First-principles data

BNB adsorbed on the Ir (111) facet was studied in rev-vdW-DF2, where its d$_{min}$(B–Ir), adsorbate B to surface Ir equals 2.13 Å, its d$_{min}$(N–Ir), adsorbate N to surface Ir equals 2.20 Å and its intra-adsorbate B–N bond length equals 1.42 Å.